formula; space group; case; theory; remark; result
3C-silicon carbide; -; rhodium substitutional on carbon (Rh(C)), q = +1, without phonon-carrier scattering; PBEsol (partly with r2SCAN force constants) + T-matrix and Boltzmann transport; "the same calculation in r2SCAN missed its lab check on dopants that give free carriers; the defect's scattering is probably a little low; may not be converged in the phonon mesh; from a small supercell, whose images affect the defect strongly"; "n_defect for a 10% reduction in κL at 300 K 4.3e+18 per cm³; n_defect for a 50% reduction in κL at 300 K 5.9e+19 per cm³"
tungsten disilicide; I4/mmm; ruthenium substitutional on tungsten (Ru(W)), rich conditions defined by equilibrium with the elemental solids or by vacancy formation energies falling to zero, other intermetallic or compound phases disregarded; PBEsol on r2SCAN geometries; "not checked against measurements; may not be converged with the cell's size"; "solution energy of Ru under W-rich conditions, relative to bulk Ru 0.44 eV; solution energy of Ru under Si-rich conditions, relative to bulk Ru -0.90 eV"
beta-Si3N4; P63/m; Si on N's site, on the N site with 3 Si neighbours at a mean 1.74 Å, net spin 1 μB at charge 0 and 0 μB at charge -1, in a metastable form at charge 0; HISS; "one charge is never the lowest (negative U); this method missed its lab check"; "E(-/0) - E_VBM 3.19 eV; E_CBM - E(-/0) 3.43 eV"
Ti(C2H4)Br3* → TiBr3* + C2H4* on Al-terminated Al3Ti(110); -; -; rev-vdW-DF2; this method missed its lab check; energy barrier for the surface reaction from the adsorbed initial state 0.53 eV
silicon; Fd-3m; Si PKA, PKA coordinated by 4 Si, 144-atom supercell, 0 K, recoil direction [-1 0.19 0], 47° from the direction to a bonded neighbor, impact parameter 1.5 Å with the Si atom 4.3 Å ahead; r2SCAN molecular dynamics; "not checked against measurements; may be too low, as the damage wasn't relaxed; from the kinematics of one head-on collision with a free atom"; "kinematic threshold energy Eth of incident Xe ions for any lasting lattice damage 37.2 eV; E_min of electrons to transfer Ed (any surviving defect) 226 keV"
Sn4P3; R-3m; r2SCAN structure; r2SCAN; -; "resistivity–mean free path product for transport along a, constant-λ approximation 17.1 ×10⁻¹⁶ Ω m²; resistivity–mean free path product for transport along c, constant-λ approximation 31.7 ×10⁻¹⁶ Ω m²; ρ0λ from the directionally averaged conductivity in the constant-mean-free-path approximation 20.2 ×10⁻¹⁶ Ω m²"
B4 zinc(II) oxide; -; tin–vacancy defect pair (Sn(Zn)–V(Zn)), charge +2, spin 1, about Cs symmetry, nucleus: O with 4 Zn at 1.95 to 1.99 Å, 3.02 Å from the atom with the most spin, mean of 2 alike; HSE06; -; p-projected spin magnetization within the atom's PAW sphere 0.029 electrons
copper; Fm-3m; F bound to a monovacancy; r2SCAN; "not checked against measurements; it has a very soft mode at the vacancy, so its vibrations are rough"; "common logarithm of the vacancy content per matrix atom that puts half of the F in F–vacancy complexes at 100 °C -30.3; common logarithm of the vacancy content per matrix atom that puts half of the F in F–vacancy complexes at 400 °C -17.7; common logarithm of the vacancy content per matrix atom that puts half of the F in F–vacancy complexes at 800 °C -11.9"
a Si dangling bond (backed by two Ge and one O) with added O near the interface of HfO2/SiO2 on Si0.75Ge0.25(001) strained to Si; -; 0.4 Å into the Si0.75Ge0.25 from interface 4, the lower (001) face of Si0.75Ge0.25 against SiO2; TASK; "one site in one model; shallow levels aren't counted; a lower structure may be missing; the passivant also bonds to other atoms; includes a wider rearrangement of the stack"; lowest-energy charge state over the entire Si0.75Ge0.25 bandgap -1 e
Si DB with three Si nearest neighbours near the interface of Si(001)/SiO2/HfO2:Al; -; bottom interface Si(001)/SiO2, no. 4, 0.7 Å on the Si side; TASK; "one site in one model; shallow levels aren't counted"; "stable charge state q for EF = EV (Si) 0.00 e; thermodynamically stable charge state for EF at the Si CBM -1 e"
InGaZnO4; P2/m; P on O's site, with its cations ordered, on the O site with 3 In + 1 Zn neighbours at a mean 2.12 Å, net spin 1 μB at charge +4 and 0 μB at charge +3; HSE06; "it has rearranged away from the named sites; one charge is never the lowest (negative U); an unsure charge correction; one vibration describes it poorly; from an extrapolated curve; such values missed their lab check"; Huang–Rhys factor on the q = +3 potential energy surface, starting from the q = +4 structure 42
N2* → 2 N* on NH-precovered Mo(110) (7.1 NH/nm²); -; surface cell area 1.12 nm²; RPBE//rev-vdW-DF2; "the layer has a lower arrangement that the search missed; the layer rearranges into a higher form than its reference, and a lower one may exist; the search may have missed a lower arrangement of the layer"; "energy barrier for the surface reaction from the adsorbed initial state 0.71 eV; activation energy of the reverse reaction from the separately adsorbed products 2.64 eV; ΔETS relative to the clean surface (gas-phase reference for both) 0.72 eV"
TaBr2(ads) on TaSi2(10-12) with Si termination; -; -; RPBE//rev-vdW-DF2; the same calculation in rev-vdW-DF2 missed its lab check; ΔEf (vs. Ta(s), HBr(g), H2(g)) -2.56 eV
bare W(110) slab; -; "F atom (bonded to 3 W of the surface; one of 2 alike) of reacted ClF3 (split into Cl (on W) and 3 × F (on W)), coverage 0.88 × 10¹⁴ cm⁻²"; r2SCAN ΔSCF on r2SCAN+rVV10 geometries; "not checked against measurements; other products may be lower"; "F 1s core-electron binding energy (CEBE) shift, with the work function of the surface without adsorbate added, vs. the mean CEBE of the inequivalent F atoms attached to Cl in an isolated ClF3 molecule -3.45 eV; initial-state part of the F 1s shift (relative to F bonded to Cl in gaseous ClF3, the mean over its unlike such atoms, after adding the adsorbate-free surface's work function) -0.18 eV; final-state (screening) part of the F 1s shift (relative to F bonded to Cl in gaseous ClF3, the mean over its unlike such atoms, after adding the adsorbate-free surface's work function) -3.27 eV"
reaction Ru(tmm)(CO)2* → Ru(tmm)(CO)* + CO* on Ru/Si-terminated CsCl-type RuSi(110); -; tmm: trimethylenemethane; harmonic transition-state theory on r2SCAN+rVV10//rev-vdW-DF2; the same calculation in rev-vdW-DF2 missed its lab check on barriers; "decadic logarithm of the forward rate coefficient in s⁻¹ at 200 °C 8.5; decadic logarithm of the forward rate coefficient in s⁻¹ at 300 °C 9.3; decadic logarithm of the forward rate coefficient in s⁻¹ at 400 °C 9.8; log10 of the reverse rate coefficient in s⁻¹ per surface site at 300 °C, for unit coverages of the reacting species 5.2"
low quartz (silicon dioxide); -; arsenic–phosphorus defect pair (As(Si)–P(Si)), charge -1, spin 1/2, about C1 symmetry, nucleus: O with 1 Si at 1.59 Å and 1 As at 1.82 Å, 1.82 Å from the atom with the most spin; HSE06; this charge is never the stable one; "¹⁷O isotropic hyperfine coupling constant -7.75 MHz; A_dip(¹⁷O) (A∥ = A_iso + 2A_dip) -6.79 MHz; CQ(¹⁷O) -6.79 MHz; quadrupolar asymmetry parameter ηQ 0.43; local spin population from Voronoi analysis 0.047 electrons; spin-up minus spin-down s occupation in the atom's PAW sphere 0.001 electrons"
S_Cu in CuAl2(001) (θ phase, Al-terminated, site depth 3.5 Å); -; sulfur relaxes away from the ideal site; rev-vdW-DF2; "this method missed its lab check on pure metals; a host atom moved far off its site"; E_f(S_Cu) referenced to H2S(g) − H2(g) and solid Cu 1.12 eV
V_O–2H complex near the a-SiO2/a-InGaZnO4 interface in model 2; -; depth in a-InGaZnO4 = 1.2 Å, relative to interface 1; r2SCAN; "one site in one model; the defect moves or rebonds away from this site; a nearby site is lower; a lower structure may be missing; the passivant doesn't stay bonded at the defect; an unsure charge correction; not checked against measurements"; energy change on passivation, atoms exchanged with H2 molecules, Fermi level at midgap of amorphous InGaZnO4 (negative if exothermic) -3.63 eV
pair of neutral In atoms in vacuum; -; collision treated classically, repulsive wall only, lowest state found, as a function of relative translational energy; scalar-relativistic Hartree-Fock; not checked against measurements; "momentum-transfer cross section at 100 eV 5.50 Å²; momentum-transfer cross section at 300 eV 3.60 Å²; momentum-transfer cross section at 1000 eV 2.00 Å²; momentum-transfer cross section at 3000 eV 1.09 Å²"
OH-terminated amorphous Al2O3 (7.2 OH nm⁻²); -; "reaction O-H* + WF6 → O-WF5* + HF at a full inhibitor layer of acetic acid (bound by AcOH + OH* → C2H3O2* + H2O; 5.4 per nm²), less one molecule per cell,, 1.11 nm² supercell, gas pressure 10 Pa"; transition-state theory on r2SCAN+rVV10; "not checked against measurements; one patch of a glass that a learned potential made; the reference layer relaxed to a lower form; the slab has a lower form; with estimated vibrations"; "Arrhenius parameter Ea for the rate constant from the adsorbed state at 400 °C 1.59 eV; log10 of the forward prefactor in s⁻¹ at 400 °C, with the adsorbed state as the initial state 11.0; lg(k/s⁻¹) for the reaction starting from the adsorbed state, 400 °C -0.9; log10 of the reverse rate constant in s⁻¹ at 400 °C 7.6; log10 of the probability of reaction per gas-surface collision at 400 °C -13.3"
β-Ga2O3(010) prehydroxylated to 5.8 terminal and 5.8 bridging OH per nm² and then modified by exchanging 5.8 OH per nm² for F; -; removal of one surface atom as GaF3(g), 1.37 nm² surface cell; RPBE//r2SCAN+rVV10; "not checked against measurements; an upper bound"; energy required for removal at the least strongly held site found, any ligands being taken from the surface 2.94 eV
a-Ga-Zn-O (cation ratio Ga:Zn = 5:1); -; "O atom (bonded to 2 Ga and 1 Zn; 3.84 Å from the defect) at interstitial H (charge +1; as a hydroxyl; nearest metals Ga at 2.5 Å, Ga at 2.5 Å, Zn at 2.5 Å, Zn at 2.5 Å and Ga at 2.6 Å)"; r2SCAN; "such values missed their lab check; a learned potential made the glass; includes a lasting rearrangement of the glass"; "C_Q(¹⁷O) 4.86 MHz; ηQ 0.27"
the reaction SiH3SiH2SiH2* → SiH2SiH2* + SiH3* on Si-terminated hexagonal MoSi2(10-11); -; -; RPBE//rev-vdW-DF2; "a bond is so stretched that an adsorbate may be little more than its pieces; only an estimate, as no saddle converged; further bonds break past the saddle"; energy barrier for the surface reaction from the adsorbed initial state 0.92 eV
Br-covered Ge(111); -; "reaction H2(g) + Br* → H* + HBr(g) (exchange with a surface group; the two bonds swap partners) at a surface Ge atom, 1.25 nm² cell"; rev-vdW-DF2//r2SCAN+rVV10; not checked against measurements; "E(separated products) − E(separated reactants) 0.70 eV; E_rxn with the gaseous product still adsorbed, relative to the separated reactants 0.47 eV; E_des of the gaseous product 0.23 eV"
monoclinic HfO2(-111) hydroxylated to 2.3 bridged and 2.3 terminal OH groups/nm²; -; "Cl atom (bonded to Si; one of 3 alike) of intact adsorbed Si2Cl6, coverage 0.76 × 10¹⁴ cm⁻²"; PBEsol ΔSCF on r2SCAN+rVV10 geometries; "not checked against measurements; partly dissociated, with a bond stretched by over 18%; at best metastable, as a reacted form is lower"; EB(Cl 2p3/2) − EB(Cl 2p3/2, Cl bonded to Si in Si2Cl6 gas) -1.94 eV
aluminum nitride; P6_3mc; wurtzite-type, equal biaxial tensile strain parallel to (11-20), out-of-plane lattice parameter optimized; HSE06 on r2SCAN geometries; on a coarse k-mesh that may miss the band edges; band gap at the r2SCAN maximum stress 2.34 eV
SiCH3 adsorbed on Ru(0001); -; -; rev-vdW-DF2; this method missed its lab check; reaction energy to form it from the gases CH4, SiH4 and H2 -1.57 eV
Al_Ti substitutional defect in amorphous Ru50Ti50; -; average over sites; r2SCAN; "this method missed its lab check; a learned potential made the glass; only 1 site gave a value; sites were chosen for an easy hop of the host's atom"; ΔQ relative to Ti self-diffusion (ΔEm − Eb, vacancy mechanism, Eb > 0 for attraction) 0.13 eV
cleavage of the Si-N bond in Si(NH2)F2-N(SiH3)2 (a Si3N4 model cluster) by aqueous F⁻; -; plus 3 explicit H2O, etchant conc. 1 M, proceeding associatively; ωB97M-V/C-PCM//B3LYP-D4; "this method missed its lab check; in ωB97M-V/SMD it lies below a neighboring minimum, so is no barrier from that side"; free energy of the H-transfer transition state TS3 relative to the isolated reactants at 25 °C 15.4 kJ/mol
the reaction (CH3)2NNH2* → CH3N(CH2)NH2* + H* on Ir(111) precovered with 11.6 F per nm²; -; 1.03 nm² cell; optB88-vdW//rev-vdW-DF2; the same calculation in rev-vdW-DF2 missed its lab check on clean surfaces' barriers; "energy barrier for the surface reaction from the adsorbed initial state 0.48 eV; ΔETS relative to the clean surface (gas-phase reference for both) -2.52 eV"
isolated neutral Sc–In atom pair; -; state: lowest found, energy reference: free atoms; scalar-relativistic r2SCAN; not checked against measurements; "E_int at R = 0.7 Å 583.4 eV; E_int at R = 0.8 Å 353.3 eV; E_int at R = 0.9 Å 225.2 eV; E_int at R = 1 Å 149.0 eV; E_int at R = 1.1 Å 100.6 eV; E_int at R = 1.2 Å 68.57 eV"
N in-diffusion saddle point for the Al termination of RuAl(100); -; 1.4 N atoms per nm², between the lowest-energy site up to 2.15 Å below the surface and the lowest-energy site 2.15–4.3 Å below it; rev-vdW-DF2; -; "frequency ν of the softer of the two N vibrations perpendicular to the diffusion path, host held fixed 330 1/cm; wavenumber ν̃ of the higher of two localised N modes across the path in a static lattice 820 1/cm"